Computed values

Compound	Symmetry	Case	Functional	Remark	Computed width of the largest electronic gap close to EF [eV]	Computed gap between the highest occupied and lowest unoccupied levels [eV]
MgNaSb	P4/nmm	calcium atom occupying a magnesium lattice site, 1 out of 16	evGW0@r²SCAN	-	1.780	1.780
Cr₂Ag₂SiS₆	C2/m	bromine atom occupying a sulfur lattice site (3-fold site), 1 out of 18	WC	not the ground state	0.249	0.000
MgKCl₃	P4/mbm	-	TASK	-	7.550	7.550
In6P5As	Pmm2	Zn substituting for In (site 4 of 4), 1 in 12	HSE06	-	1.087	0.000
SnHf₂S₄Se₂	P-3m1	phosphorus atom occupying a selenium lattice site, 1 out of 8	optB88-vdW	doubtful: the moment doesn't fit the electron count, so bands are partly filled on this k-mesh	0.268	0.000
ordered MgSn₀.₅Si₀.₅N₂	I-42m	phosphorus atom occupying a nitrogen lattice site, 25% P-doped	DSH	-	1.588	1.588
Sn₂Pb₃S₅	C2/m	-	PBE0+SOC	-	0.545	0.545
Zr₂La₂O₇ pyrochlore	-	rhodium atom occupying a zirconium lattice site, 1 out of 8	PBEsol	-	1.718	0.000